First-principles data

[DFT-LDA] Ru2RhCoAl4 [R3m], (11-20) surface, 8.3 Å film: theoretical band-gap energy = 0.00 eV
[HSE06 hybrid DFT] CoRuCaSi2 [#119]: theoretical band-gap energy = 0.00 eV